Computed values

compound & space group & system & functional & result \\
\hline
MoPd3 & I4/mmm & - & r2SCAN & E_form -0.03 eV per atom \\
CdHgZn2S4 & R3m & - & PBEsol & elastic stiffness coefficient c13 47.41 GPa; elastic stiffness coefficient c33 123.5 GPa; elastic stiffness coefficient c44 19.69 GPa; Hill-averaged Poisson ratio 0.349; longitudinal sound velocity v_l (polycrystalline) 4.250 km/s; transverse sound velocity v_t of the polycrystalline aggregate 2.049 km/s \\
Sc2YAl2N5 & R3m & +3% biaxial (0001) strain at constant perpendicular cell length & PET-OMat-S+D3(BJ) (machine-learned potential) & strain energy per atom 29.30 meV per atom; mean in-plane stress σ_∥ (positive = tensile) 13.77 GPa \\
LiScSe2 & P-3m1 & - & PET-OMAD-S (machine-learned potential) & bulk modulus K 43 GPa \\